Calculated properties

hexagonal TiAg2 (space group P6/mmm) by EAM (force field) → GH 31.45 GPa, Hill-averaged Young's modulus 86.54 GPa, E − E(P4/nmm) 57.79 meV per atom, Poisson's ratio from the Hill-averaged bulk and shear moduli 0.376, polycrystalline longitudinal elastic wave velocity vl 4.388 km s⁻¹, speed of sound (shear waves, polycrystal) 1.957 km s⁻¹
rhombohedral Ga3Al4N7 (space group R3m) by PET-MAD-S 1.6+D3(BJ) (machine-learned potential) → GH 123.1 GPa, Hill-averaged Young's modulus 305.7 GPa, c11 399.4 GPa, c12 113.5 GPa, c13 77.23 GPa, c33 438.3 GPa
monoclinic PbSn2ZnSe2S2 (space group Cm) by MACE-MPA-0 (machine-learned potential) → GH 12.59 GPa, Hill-averaged Young's modulus 32.42 GPa, frequency of the highest optical mode at Γ in the computed cell 248.5 cm^-1, mixing energy relative to PbSn2ZnS4 and PbSn2ZnSe4 in the Cm structure 3.016 meV per atom, Poisson's ratio from the Hill-averaged bulk and shear moduli 0.287, polycrystalline longitudinal elastic wave velocity vl 2.768 km s⁻¹
CdZn3Se2STe (space group Cm) by Stillinger-Weber (force field) → GH 31.99 GPa, Hill-averaged Young's modulus 83.14 GPa, Poisson's ratio from the Hill-averaged bulk and shear moduli 0.299, polycrystalline longitudinal elastic wave velocity vl 4.605 km s⁻¹, speed of sound (shear waves, polycrystal) 2.464 km s⁻¹, θD from the mean sound velocity 281.5 K
monoclinic InBY4Sb6 (space group Cm) by MACE-MPA-0 (machine-learned potential) → GH 8.09 GPa, Hill-averaged Young's modulus 22.78 GPa, Poisson's ratio from the Hill-averaged bulk and shear moduli 0.409, polycrystalline longitudinal elastic wave velocity vl 3.213 km s⁻¹, speed of sound (shear waves, polycrystal) 1.263 km s⁻¹, θD from the mean sound velocity 132.8 K
monoclinic Ac4N2Se2O (space group Cm) by PBEsol → GH 21.95 GPa, Hill-averaged Young's modulus 57.30 GPa, frequency of the highest optical mode at Γ in the computed cell 517.4 cm^-1, Poisson's ratio from the Hill-averaged bulk and shear moduli 0.305, polycrystalline longitudinal elastic wave velocity vl 3.264 km s⁻¹, speed of sound (shear waves, polycrystal) 1.727 km s⁻¹
Sr2FeO2F2 (space group I4/mmm) by HSE06 → GH 48.76 GPa, Hill-averaged Young's modulus 125.0 GPa, c11 177.2 GPa, c12 106.7 GPa, c13 43.86 GPa, c33 141.1 GPa
TiPdPb (space group F-43m) by PET-OMAD-S (machine-learned potential) → GH 39.41 GPa, Hill-averaged Young's modulus 105.7 GPa, c11 152.8 GPa, c12 89.41 GPa, c44 45.59 GPa, Poisson's ratio from the Hill-averaged bulk and shear moduli 0.341
rhombohedral ordered Mg0.2Hg0.4Zn0.4Te (space group R3m) by PET-MAD-S 1.6 (machine-learned potential) → GH 16.67 GPa, Hill-averaged Young's modulus 44.04 GPa, c11 65.49 GPa, c12 28.39 GPa, c13 26.01 GPa, c33 77.08 GPa
Ti3IrCo2 (space group P4/mmm) by r2SCAN (remark: doubtful) → GH 90.24 GPa, Hill-averaged Young's modulus 233.3 GPa, c11 290.2 GPa, c12 137.0 GPa, c13 130.6 GPa, c33 311.0 GPa
vacancy-ordered double perovskite Rb2SnCl6 (space group Fm-3m) by PBEsol → GH 7.03 GPa, Hill-averaged Young's modulus 17.88 GPa, c11 19.96 GPa, c12 9.62 GPa, c44 8.64 GPa
monoclinic Ba4PI2Br3 (space group Cm) by PET-OMat-S (machine-learned potential) → GH 6.92 GPa, Hill-averaged Young's modulus 17.41 GPa, frequency of the highest optical mode at Γ in the computed cell 192.2 cm^-1, Poisson's ratio from the Hill-averaged bulk and shear moduli 0.258, polycrystalline longitudinal elastic wave velocity vl 2.327 km s⁻¹, speed of sound (shear waves, polycrystal) 1.330 km s⁻¹